Simulation summary

## pristine W(110), reaction MoO2(acac)2 → MoO(acac)2* + O* (MoO2(acac)2 = bis(acetylacetonato)dioxomolybdenum) at a full inhibitor layer of acetic acid (bound by AcOH → C2H3O2* + ½ H2; 7.4 per nm²), less one molecule per cell,, in-plane cell area 1.48 nm², pressure of the gas 10 Pa
transition-state theory on optB88-vdW//r2SCAN+rVV10 results
remark: not checked against measurements; from a constrained structure, not a true saddle; its electronic state is in doubt; the inhibitors move aside, over an unknown barrier; the product can fall back, so it assumes a further step that takes 1 s; with estimated vibrations
log10 of the net rate per site in s⁻¹, ignoring competing reactions (150 °C): -13.5
log10 of the net rate per site in s⁻¹, ignoring competing reactions (250 °C): -12.0
log10 of the net rate per site in s⁻¹, ignoring competing reactions (350 °C): -11.0

## pristine Ru(0001), reaction Ru(EtCp)2 → C14H17Ru* + H* (by C-H scission; Ru(EtCp)2 = bis(ethylcyclopentadienyl)ruthenium) at a full inhibitor layer of 1-octanethiol (bound by OctSH → C8H17S* + ½ H2; 5.7 per nm²), in-plane cell area 1.57 nm², pressure of the gas 10 Pa
transition-state theory on r2SCAN+rVV10 results
remark: not checked against measurements; from a constrained structure, not a true saddle; the final products' energy is unknown; the inhibitors move aside, over an unknown barrier; with estimated vibrations
log10 of the net rate per site in s⁻¹, ignoring competing reactions (150 °C): -94.9
log10 of the net rate per site in s⁻¹, ignoring competing reactions (250 °C): -77.1
log10 of the net rate per site in s⁻¹, ignoring competing reactions (350 °C): -64.9

## F-terminated TiN(111) (a full F monolayer on the sites of the next N layer), reaction MoOCl4 → MoCl4* + O* (in which further bonds part too), in-plane cell area 0.93 nm², pressure of the gas 10 Pa
transition-state theory on r2SCAN+rVV10 results
remark: this method missed its lab check on sticking probabilities; a structure isn't fully relaxed; includes a rearrangement of the surface; its electronic state is in doubt; other bonds change too; the path was followed in a higher electronic state; the saddle may be that of another motion
log10 of the net rate per site in s⁻¹, ignoring competing reactions (150 °C): 4.2
log10 of the net rate per site in s⁻¹, ignoring competing reactions (250 °C): 4.2
log10 of the net rate per site in s⁻¹, ignoring competing reactions (350 °C): 4.1
log10 of the net rate per site in s⁻¹, ignoring competing reactions (450 °C): 4.1

## a-SiO₂ with an OH site density of 4.1 sites/nm², TiBr4 adsorbed on a full inhibitor layer of (dimethylamino)trimethylsilane (bound by SiMe3(NMe2) + H* → SiC3H9* + C2H7N; 2.8 per nm²), less one molecule per cell,, in-plane cell area 1.45 nm², pressure of the gas 10 Pa
transition-state theory on HSE06-D3(BJ)//r2SCAN+rVV10 results
remark: not checked against measurements; one patch of a glass that a learned potential made; the slab has a lower form; with estimated vibrations
log10 of the equilibrium fractional coverage by the intact molecule, ignoring reactions (400 °C): -8.4

## a-HfO₂ with an OH site density of 6.7 sites/nm², reaction O-H* + HfCl4 → O-HfCl3* + HCl at a full inhibitor layer of hexafluoroacetylacetone (enol) (bound by Hhfac + OH* → C5HO2F6* + H2O; 2.5 per nm²), less one molecule per cell,, in-plane cell area 1.19 nm², pressure of the gas 10 Pa
transition-state theory on rev-vdW-DF2//r2SCAN+rVV10 results
remark: not checked against measurements; one patch of a glass that a learned potential made; the reference layer relaxed to a lower form; with estimated vibrations
Arrhenius activation energy of the reaction from the adsorbed state (250 °C): 0.59 eV
log10 of the rate constant of the reaction from the adsorbed state in s⁻¹ (250 °C): 7.5
log10 of the reverse rate constant in s⁻¹ (250 °C): 10.4
Arrhenius activation energy of desorption of the gaseous product (250 °C): 0.40 eV
log10 of the rate constant of desorption of the gaseous product in s⁻¹ (250 °C): 10.4
log10 of the reaction probability per collision (250 °C): -0.3

## a-Al₂O₃ with an OH site density of 7.2 sites/nm², reaction O-H* + MoF6 → O-MoF5* + HF at a full inhibitor layer of ethanol (bound by EtOH + OH* → C2H5O* + H2O; 5.4 per nm²), less one molecule per cell,, in-plane cell area 1.11 nm²
r2SCAN+rVV10 results
remark: not checked against measurements; one patch of a glass that a learned potential made; the slab has a lower form
shift of the transition-state energy by the inhibitor (inhibited less uninhibited surface, each at its best site): 1.04 eV

## bare Cu(111), (1-ethyl-1,4-cyclohexadiene)(ethylbenzene)ruthenium adsorbed on a full inhibitor layer of 3-hexyne (bound by hexyne → C6H9* + ½ H2; 2.7 per nm²), 1.48 nm² cell
transition-state theory on optB88-vdW//r2SCAN+rVV10 results
remark: not checked against measurements; with estimated vibrations
log10 of the rate constant of molecular desorption in s⁻¹ (150 °C): 9.9
log10 of the rate constant of molecular desorption in s⁻¹ (250 °C): 11.7
log10 of the rate constant of molecular desorption in s⁻¹ (350 °C): 12.9

## pristine Mo(110), reaction MoF6 → MoF4* + F* + F* at a full inhibitor layer of ethanol (bound by EtOH → C2H5O* + ½ H2; 5.9 per nm²), in-plane cell area 1.54 nm², pressure of the gas 10 Pa
transition-state theory on r2SCAN+rVV10 results
remark: not checked against measurements; an upper limit; the inhibitors move aside, over an unknown barrier; with estimated vibrations
log10 of the reaction probability per collision (400 °C): 0.0

## amorphous Si3N4 with 4.3 NH2 and 4.3 NH per nm², reaction Ru(tmm)(CO)3 → Ru(tmm)(CO)2* + CO (Ru(tmm)(CO)3 = tricarbonyl(trimethylenemethane)ruthenium) at a full inhibitor layer of phenol (bound by phenol → C6H5O* + H*; 1.7 per nm²), 1.16 nm² cell
ωB97M-V//r2SCAN+rVV10 results
remark: not checked against measurements; its edge-sharing tetrahedra may be unusually reactive; one patch of a glass that a learned potential made; the slab has a lower form
reaction energy (from the separated reactants to the adsorbed products): 0.07 eV
reaction energy (from the separated reactants to the separated products): 0.17 eV